First-principles data

We ran r²SCAN+rVV10 on CuAu(101) on a scheelite-type HfGeO4(112) substrate (remark: this method failed a lab check: a work of adhesion's change between two substrates) and found that its ideal work of separation (W_sep) is 1.20 J/m^2, its work of adhesion (capped at twice the metal surface energy) is 1.20 J/m^2 and its θ_c is 98 °.